formula & symmetry & case & method & remark & result \\
\hline
zinc-blende GaP & F-43m & Si on Ga's site next to a vacancy of P, in its lowest form at each charge & hybrid DFT (HSE06) & the pair may not be bound; not checked against measurements & formation energy change ΔE_form at the VBM for defect charge +2 and a -1.5% hydrostatic change in cell volume 9 meV; formation energy change ΔE_form at the VBM for defect charge +2 and a +1.5% hydrostatic change in cell volume -24 meV; ΔE_f at -2% biaxial strain in the (001) plane, lowest-energy defect orientation, q = +2, E_F = E_VBM 127 meV; ΔE_f at +2% biaxial strain in the (001) plane, lowest-energy defect orientation, q = +2, E_F = E_VBM 201 meV; ΔE_form (-1% strain, uniaxial stress ∥ [110], q = +2, E_F at VBM, most stable orientation) 118 meV; ΔE_form (+1% strain, uniaxial stress ∥ [110], q = +2, E_F at VBM, most stable orientation) 50 meV \\
monoclinic InGaZnO₄ & P2/m, #10 & W_{In}-Oᵢ complex, cation-ordered supercell, global-minimum configuration found per charge state & hybrid DFT (HSE06) & not checked against measurements & formation energy change ΔE_form at the VBM for defect charge +1 and a -1.5% hydrostatic change in cell volume 149 meV; formation energy change ΔE_form at the VBM for defect charge +1 and a +1.5% hydrostatic change in cell volume -162 meV; E_form(ε_biax = -2%) − E_form(ε_biax = 0), (001) plane, q = +1, E_F = E_V -83 meV; E_form(ε_biax = +2%) − E_form(ε_biax = 0), (001) plane, q = +1, E_F = E_V 140 meV; formation energy change ΔE_form at the VBM for defect charge +1 (uniaxial stress ∥ [100], -1% strain) 56 meV; formation energy change ΔE_form at the VBM for defect charge +1 (uniaxial stress ∥ [100], +1% strain) -56 meV \\
diamond cubic Si & Fd-3m & Zn on Si's site next to interstitial Na, in its lowest form at each charge & hybrid DFT (HSE06) & - & formation energy change ΔE_form at the VBM for defect charge -1 and a -1.5% hydrostatic change in cell volume 150 meV; formation energy change ΔE_form at the VBM for defect charge -1 and a +1.5% hydrostatic change in cell volume -148 meV; ΔE_f at -2% biaxial strain in the (001) plane, lowest-energy defect orientation, q = -1, E_F = E_VBM 158 meV; ΔE_f at +2% biaxial strain in the (001) plane, lowest-energy defect orientation, q = -1, E_F = E_VBM -414 meV; ΔE_form (-1% strain, uniaxial stress ∥ [110], q = -1, E_F at VBM, most stable orientation) -18 meV; ΔE_form (+1% strain, uniaxial stress ∥ [110], q = -1, E_F at VBM, most stable orientation) -100 meV \\
3C-SiC & F-43m & N on C's site next to a vacancy of C, in its lowest form at each charge & hybrid DFT (HSE06) & not checked against measurements & formation energy change ΔE_form at the VBM for defect charge -1 and a -1.5% hydrostatic change in cell volume -47 meV; formation energy change ΔE_form at the VBM for defect charge -1 and a +1.5% hydrostatic change in cell volume 33 meV; ΔE_form (-1% strain, uniaxial stress ∥ [110], q = -1, E_F at VBM, most stable orientation) -254 meV; ΔE_form (+1% strain, uniaxial stress ∥ [110], q = -1, E_F at VBM, most stable orientation) -150 meV \\
beta-Ga₂O₃ & - & Ti_{Ga} defect, charge-state-specific ground-state geometry & hybrid DFT (HSE06) & the supercell may bias an open shell's anisotropy; not checked against measurements & formation energy relative to the unstrained crystal at -1.5% hydrostatic volume strain, defect charge 0 59 meV; formation energy relative to the unstrained crystal at +1.5% hydrostatic volume strain, defect charge 0 -57 meV; change in defect formation energy at -2% biaxial strain in the (001) plane for charge state 0 122 meV; change in defect formation energy at +2% biaxial strain in the (001) plane for charge state 0 -131 meV; ΔE^f (q = 0, σ ∥ [100], ε = -1%) 6 meV; ΔE^f (q = 0, σ ∥ [100], ε = +1%) -5 meV \\
β-Si₃N₄ & - & V_{N} defect, charge-state-specific ground-state geometry & hybrid DFT (HSE06) & the supercell may bias an open shell's anisotropy; not checked against measurements & formation energy relative to the unstrained crystal at -1.5% hydrostatic volume strain, defect charge 0 -66 meV; formation energy relative to the unstrained crystal at +1.5% hydrostatic volume strain, defect charge 0 41 meV; change in defect formation energy at +2% biaxial strain in the (001) plane for charge state 0 10 meV; strain-induced shift in formation energy for the lowest-energy defect orientation, uniaxial stress along [100], -1% strain, q = 0 -128 meV \\
zinc-blende SiGe & F-43m & Hg on Si's site, an ordered alloy, in its lowest form at each charge & hybrid DFT (HSE06) & the spin is unsure; not checked against measurements & formation energy relative to the unstrained crystal at -1.5% hydrostatic volume strain, defect charge 0 91 meV; formation energy relative to the unstrained crystal at +1.5% hydrostatic volume strain, defect charge 0 -90 meV; formation energy relative to the unstrained crystal at -2% biaxial strain in the (001) plane, most stable orientation, defect charge 0 7 meV; formation energy relative to the unstrained crystal at +2% biaxial strain in the (001) plane, most stable orientation, defect charge 0 -237 meV; strain-induced shift in formation energy for the lowest-energy defect orientation, uniaxial stress along [110], -1% strain, q = 0 4 meV \\
rock-salt TiN & - & Nb_{Ti} defect & DFT (PBEsol) & not checked against measurements & change in defect formation energy at -1.5% volumetric strain under hydrostatic deformation 79 meV; change in defect formation energy at +1.5% volumetric strain under hydrostatic deformation -74 meV; change in defect formation energy at -2% biaxial strain in the (001) plane 189 meV; change in defect formation energy at +2% biaxial strain in the (001) plane -140 meV; ΔE^f (σ ∥ [100], ε = -1%) 36 meV; ΔE^f (σ ∥ [100], ε = +1%) -31 meV \\
wurtzite AlN & P6₃mc, #186 & C_{N}-Ge_{Al} complex, charge-state-specific ground-state geometry & hybrid DFT (HSE06) & not checked against measurements & formation energy relative to the unstrained crystal at -1.5% hydrostatic volume strain, defect charge 0 83 meV; formation energy relative to the unstrained crystal at +1.5% hydrostatic volume strain, defect charge 0 -81 meV; change in defect formation energy at -2% biaxial strain in the (001) plane for charge state 0 144 meV; change in defect formation energy at +2% biaxial strain in the (001) plane for charge state 0 -132 meV; strain-induced shift in formation energy for the lowest-energy defect orientation, uniaxial stress along [100], -1% strain, q = 0 23 meV; strain-induced shift in formation energy for the lowest-energy defect orientation, uniaxial stress along [100], +1% strain, q = 0 -25 meV \\
hafnon (HfSiO₄) & - & Hᵢ defect, charge-state-specific ground-state geometry & hybrid DFT (HSE06) & not checked against measurements & formation energy change ΔE_form at the VBM for defect charge +1 and a -1.5% hydrostatic change in cell volume 41 meV; formation energy change ΔE_form at the VBM for defect charge +1 and a +1.5% hydrostatic change in cell volume -40 meV; E_form(ε_biax = -2%) − E_form(ε_biax = 0), (001) plane, q = +1, E_F = E_V 76 meV; E_form(ε_biax = +2%) − E_form(ε_biax = 0), (001) plane, q = +1, E_F = E_V -62 meV; ΔE_form (-1% strain, uniaxial stress ∥ [100], q = +1, E_F at VBM, most stable orientation) -15 meV; ΔE_form (+1% strain, uniaxial stress ∥ [100], q = +1, E_F at VBM, most stable orientation) -51 meV \\
ferroelectric orthorhombic HfO₂ & - & Hᵢ defect, charge-state-specific ground-state geometry & hybrid DFT (HSE06) & not checked against measurements & formation energy change ΔE_form at the VBM for defect charge +1 and a -1.5% hydrostatic change in cell volume 35 meV; formation energy change ΔE_form at the VBM for defect charge +1 and a +1.5% hydrostatic change in cell volume -41 meV; E_form(ε_biax = -2%) − E_form(ε_biax = 0), (001) plane, q = +1, E_F = E_V 79 meV; E_form(ε_biax = +2%) − E_form(ε_biax = 0), (001) plane, q = +1, E_F = E_V -64 meV; formation energy change ΔE_form at the VBM for defect charge +1 (uniaxial stress ∥ [100], -1% strain) 33 meV; formation energy change ΔE_form at the VBM for defect charge +1 (uniaxial stress ∥ [100], +1% strain) -31 meV \\
rock-salt MgO & - & V_{Mg}-Hᵢ complex, charge-state-specific ground-state geometry & hybrid DFT (HSE06) & the supercell may bias an open shell's anisotropy; not checked against measurements & formation energy change ΔE_form at the VBM for defect charge +1 and a -1.5% hydrostatic change in cell volume 41 meV; formation energy change ΔE_form at the VBM for defect charge +1 and a +1.5% hydrostatic change in cell volume -49 meV; ΔE_f at -2% biaxial strain in the (001) plane, lowest-energy defect orientation, q = +1, E_F = E_VBM 68 meV; ΔE_f at +2% biaxial strain in the (001) plane, lowest-energy defect orientation, q = +1, E_F = E_VBM -137 meV; ΔE_form (-1% strain, uniaxial stress ∥ [110], q = +1, E_F at VBM, most stable orientation) 30 meV; ΔE_form (+1% strain, uniaxial stress ∥ [110], q = +1, E_F at VBM, most stable orientation) -1 meV \\
rutile SnO2 & P42/mnm & Ga on Sn's site next to a vacancy of O, in its lowest form at each charge & hybrid DFT (HSE06) & the supercell may bias an open shell's anisotropy; not checked against measurements & formation energy change ΔE_form at the VBM for defect charge +2 and a -1.5% hydrostatic change in cell volume -42 meV; formation energy change ΔE_form at the VBM for defect charge +2 and a +1.5% hydrostatic change in cell volume 23 meV; E_form(ε_biax = -2%) − E_form(ε_biax = 0), (001) plane, q = +2, E_F = E_V -152 meV; E_form(ε_biax = +2%) − E_form(ε_biax = 0), (001) plane, q = +2, E_F = E_V 19 meV; ΔE_form (-1% strain, uniaxial stress ∥ [100], q = +2, E_F at VBM, most stable orientation) -20 meV; ΔE_form (+1% strain, uniaxial stress ∥ [100], q = +2, E_F at VBM, most stable orientation) -1 meV \\
bixbyite In₂O₃ & Ia-3, #206 & Na_{In} defect, charge-state-specific ground-state geometry & hybrid DFT (HSE06) & not checked against measurements & formation energy relative to the unstrained crystal at -1.5% hydrostatic volume strain, defect charge 0 39 meV; formation energy relative to the unstrained crystal at +1.5% hydrostatic volume strain, defect charge 0 -48 meV; formation energy relative to the unstrained crystal at -2% biaxial strain in the (001) plane, most stable orientation, defect charge 0 -217 meV; formation energy relative to the unstrained crystal at +2% biaxial strain in the (001) plane, most stable orientation, defect charge 0 -228 meV; strain-induced shift in formation energy for the lowest-energy defect orientation, uniaxial stress along [110], -1% strain, q = 0 -77 meV; strain-induced shift in formation energy for the lowest-energy defect orientation, uniaxial stress along [110], +1% strain, q = 0 -35 meV \\
hexagonal GaN & - & Irᵢ defect, charge-state-specific ground-state geometry & hybrid DFT (HSE06) & not checked against measurements & formation energy change ΔE_form at the VBM for defect charge +3 and a -1.5% hydrostatic change in cell volume 304 meV; formation energy change ΔE_form at the VBM for defect charge +3 and a +1.5% hydrostatic change in cell volume -293 meV; E_form(ε_biax = -2%) − E_form(ε_biax = 0), (001) plane, q = +3, E_F = E_V 985 meV; E_form(ε_biax = +2%) − E_form(ε_biax = 0), (001) plane, q = +3, E_F = E_V -520 meV; ΔE_form (-1% strain, uniaxial stress ∥ [100], q = +3, E_F at VBM, most stable orientation) 275 meV; ΔE_form (+1% strain, uniaxial stress ∥ [100], q = +3, E_F at VBM, most stable orientation) -53 meV \\
alpha-quartz GeO₂ & - & Hᵢ-Hᵢ complex, charge-state-specific ground-state geometry & hybrid DFT (HSE06) & not checked against measurements & formation energy relative to the unstrained crystal at -1.5% hydrostatic volume strain, defect charge 0 56 meV; formation energy relative to the unstrained crystal at +1.5% hydrostatic volume strain, defect charge 0 -53 meV; change in defect formation energy at -2% biaxial strain in the (001) plane for charge state 0 136 meV; change in defect formation energy at +2% biaxial strain in the (001) plane for charge state 0 -115 meV; strain-induced shift in formation energy for the lowest-energy defect orientation, uniaxial stress along [100], -1% strain, q = 0 16 meV; strain-induced shift in formation energy for the lowest-energy defect orientation, uniaxial stress along [100], +1% strain, q = 0 -25 meV \\
α-Al₂O₃ & - & F_{O}-Hᵢ complex, charge-state-specific ground-state geometry & hybrid DFT (HSE06) & the pair may not be bound; not checked against measurements & formation energy change ΔE_form at the VBM for defect charge +2 and a -1.5% hydrostatic change in cell volume 168 meV; formation energy change ΔE_form at the VBM for defect charge +2 and a +1.5% hydrostatic change in cell volume -171 meV; E_form(ε_biax = -2%) − E_form(ε_biax = 0), (001) plane, q = +2, E_F = E_V 305 meV; E_form(ε_biax = +2%) − E_form(ε_biax = 0), (001) plane, q = +2, E_F = E_V 106 meV; ΔE_form (-1% strain, uniaxial stress ∥ [100], q = +2, E_F at VBM, most stable orientation) 49 meV; ΔE_form (+1% strain, uniaxial stress ∥ [100], q = +2, E_F at VBM, most stable orientation) 10 meV \\
cubic Ta & Im-3m, #229 & Zr_{Ta} defect & DFT (PBEsol) & this method missed its lab check & change in defect formation energy at -1.5% volumetric strain under hydrostatic deformation 67 meV; change in defect formation energy at +1.5% volumetric strain under hydrostatic deformation -68 meV; change in defect formation energy at -2% biaxial strain in the (110) plane 79 meV; change in defect formation energy at +2% biaxial strain in the (110) plane -93 meV; ΔE^f (σ ∥ [100], ε = -1%) 12 meV; ΔE^f (σ ∥ [100], ε = +1%) -12 meV \\
Si2N2O & Cmc21 & Ti on Si's site, in its lowest form at each charge & hybrid DFT (HSE06) & not checked against measurements & formation energy relative to the unstrained crystal at -1.5% hydrostatic volume strain, defect charge 0 109 meV; formation energy relative to the unstrained crystal at +1.5% hydrostatic volume strain, defect charge 0 -122 meV; change in defect formation energy at -2% biaxial strain in the (001) plane for charge state 0 226 meV; change in defect formation energy at +2% biaxial strain in the (001) plane for charge state 0 -342 meV; ΔE^f (q = 0, σ ∥ [100], ε = -1%) 67 meV; ΔE^f (q = 0, σ ∥ [100], ε = +1%) -74 meV \\
α-quartz SiO₂ & - & N_{O}-Fᵢ complex, charge-state-specific ground-state geometry & hybrid DFT (HSE06) & not checked against measurements & formation energy relative to the unstrained crystal at -1.5% hydrostatic volume strain, defect charge 0 38 meV; formation energy relative to the unstrained crystal at +1.5% hydrostatic volume strain, defect charge 0 -33 meV; change in defect formation energy at -2% biaxial strain in the (001) plane for charge state 0 112 meV; change in defect formation energy at +2% biaxial strain in the (001) plane for charge state 0 -79 meV; strain-induced shift in formation energy for the lowest-energy defect orientation, uniaxial stress along [100], -1% strain, q = 0 5 meV; strain-induced shift in formation energy for the lowest-energy defect orientation, uniaxial stress along [100], +1% strain, q = 0 -34 meV \\
monoclinic HfZrO₄ & Pc, #7 & Al_{Hf}-F_{O} complex, ordered alloy, lowest-energy configuration for each charge state & hybrid DFT (HSE06) & not checked against measurements & formation energy change ΔE_form at the VBM for defect charge -2 and a -1.5% hydrostatic change in cell volume 60 meV; formation energy change ΔE_form at the VBM for defect charge -2 and a +1.5% hydrostatic change in cell volume -70 meV; E_form(ε_biax = -2%) − E_form(ε_biax = 0), (001) plane, q = -2, E_F = E_V -166 meV; E_form(ε_biax = +2%) − E_form(ε_biax = 0), (001) plane, q = -2, E_F = E_V -76 meV; formation energy change ΔE_form at the VBM for defect charge -2 (uniaxial stress ∥ [100], -1% strain) -30 meV; formation energy change ΔE_form at the VBM for defect charge -2 (uniaxial stress ∥ [100], +1% strain) 7 meV \\
C & Fd-3m & As on C's site next to a vacancy of C, in its lowest form at each charge & hybrid DFT (HSE06) & - & formation energy relative to the unstrained crystal at -1.5% hydrostatic volume strain, defect charge 0 220 meV; formation energy relative to the unstrained crystal at +1.5% hydrostatic volume strain, defect charge 0 -220 meV; formation energy relative to the unstrained crystal at -2% biaxial strain in the (001) plane, most stable orientation, defect charge 0 397 meV; formation energy relative to the unstrained crystal at +2% biaxial strain in the (001) plane, most stable orientation, defect charge 0 -611 meV; strain-induced shift in formation energy for the lowest-energy defect orientation, uniaxial stress along [110], -1% strain, q = 0 -45 meV; strain-induced shift in formation energy for the lowest-energy defect orientation, uniaxial stress along [110], +1% strain, q = 0 -318 meV \\
rhombohedral LaAlO₃ & - & V_{Al}-Hᵢ complex, charge-state-specific ground-state geometry & hybrid DFT (HSE06) & rough, as the host's stress is far from linear; not checked against measurements & formation energy change ΔE_form at the VBM for defect charge -2 and a -1.5% hydrostatic change in cell volume 132 meV; formation energy change ΔE_form at the VBM for defect charge -2 and a +1.5% hydrostatic change in cell volume -146 meV; E_form(ε_biax = +2%) − E_form(ε_biax = 0), (001) plane, q = -2, E_F = E_V -580 meV; ΔE_form (-1% strain, uniaxial stress ∥ [100], q = -2, E_F at VBM, most stable orientation) -162 meV; ΔE_form (+1% strain, uniaxial stress ∥ [100], q = -2, E_F at VBM, most stable orientation) -141 meV \\
anatase TiO₂ & I4₁/amd, #141 & Sn_{Ti} defect, charge-state-specific ground-state geometry & hybrid DFT (HSE06) & the supercell may bias an open shell's anisotropy; not checked against measurements & formation energy change ΔE_form at the VBM for defect charge +1 and a -1.5% hydrostatic change in cell volume 163 meV; E_form(ε_biax = -2%) − E_form(ε_biax = 0), (001) plane, q = +1, E_F = E_V 143 meV; ΔE_form (-1% strain, uniaxial stress ∥ [100], q = +1, E_F at VBM, most stable orientation) -5 meV \\